Computed values

HSE06 gives orthorhombic Au2In2B (Immm) an energy of formation of 0.35 eV/atom. LDA gives rhombohedral Sr2AuP (R3m) (remark: doubtful: it includes the strain energy of another functional's geometry) an energy of formation of -0.80 eV/atom. SCAN predicts that orthorhombic Zr2AgAl (Pmmm) has an energy of formation of -0.30 eV/atom. LAK predicts that Cd3HgSSe3 (Amm2) has an energy of formation of -0.65 eV/atom. BEEF-vdW predicts that tetragonal Cu5InSb (P4/mmm) has an energy of formation of 0.11 eV/atom. PET-MAD-S 1.6 (machine-learned potential) predicts that GeSi5C6 (P31m) has an energy of formation of -0.21 eV/atom. r2SCAN+rVV10 predicts that monoclinic Cu2ZnGeSe2S2 (C2) has an energy of formation of -0.52 eV/atom. r²SCAN gives rhombohedral Cd3Hg2Zn2S7 (R3m) an energy of formation of -0.67 eV/atom. PBEsol predicts that tetragonal BaGa4Zn3 (P4/mmm) has an energy of formation of -0.24 eV/atom. r2SCAN+D4 gives monoclinic Ba2Cu2Cd2S5 (C2/m) an energy of formation of -1.30 eV/atom. RPA@PBEsol gives D03 Fe3Ga (remark: doubtful: it includes the strain energy of another functional's geometry) an energy of formation of -0.14 eV/atom. HSE06 gives high-temperature BaGeO3 an energy of formation of -2.36 eV/atom. PBEsol gives triclinic Ca2Ga2Al2Se3S5 (P1) an energy of formation of -1.16 eV/atom. PET-OMat-S (machine-learned potential) gives IrPd (P4/mmm) an energy of formation of 0.17 eV/atom. r²SCAN gives tetragonal BeZnSnSiAs4 (I-4) an energy of formation of -0.25 eV/atom. r²SCAN predicts that tetragonal YScOSe2 (P4/nmm) has an energy of formation of -2.64 eV/atom. SevenNet-l3i5 (machine-learned potential) gives orthorhombic CsKPdCl4 (Pmmm) an energy of formation of -1.43 eV/atom. HSE06 predicts that tetragonal CaNiAgSi2 (I-4m2) has an energy of formation of -0.33 eV/atom. r²SCAN predicts that CsHSe (R3m) has an energy of formation of -0.85 eV/atom. Experimentally, CsHSe (Pm-3m) has a formation enthalpy of -36.7 kcal/mol (298 K). AM05 gives monoclinic KAgCdS2 (P2/c) an energy of formation of -0.61 eV/atom. LDA predicts that trigonal YSi2Ge2 (P-3m1) (remark: doubtful: it includes the strain energy of another functional's geometry) has an energy of formation of -0.17 eV/atom. PBEsol+D3(BJ) gives tetragonal Rb5BrI4 (I4/mmm) an energy of formation of -2.03 eV/atom. HSE06 gives CdHg2Te3 (Cmc21) an energy of formation of -0.37 eV/atom. PET-OMat-S (machine-learned potential) predicts that rhombohedral Pb7S2Se2Te3 (R-3m) has an energy of formation of -0.48 eV/atom. PET-MAD-S 1.6 (machine-learned potential) predicts that monoclinic Ge3Sn3Se2Te4 (C2/m) has an energy of formation of -0.18 eV/atom. MACE-MPA-0 (machine-learned potential) gives RhNiP (P-62m) an energy of formation of -0.61 eV/atom. PBEsol gives Co9AlGa2 (Immm) an energy of formation of -0.14 eV/atom. PBEsol gives triclinic CsZnSbBrCl5 (P1) an energy of formation of -1.24 eV/atom. rMS-RPBEl gives trigonal Lu3As2Bi (P-3m1) (remark: doubtful: it includes the strain energy of another functional's geometry) an energy of formation of -1.20 eV/atom. HSE06 predicts that orthorhombic Sc3In2AlN6 (Amm2) has an energy of formation of -1.07 eV/atom. MACE-MPA-0 (machine-learned potential) predicts that tetragonal ZnAg2TiS4 (I-4) has an energy of formation of -0.69 eV/atom. HSE06 gives tetragonal Ir2MnGa (P4/mmm) an energy of formation of -0.56 eV/atom.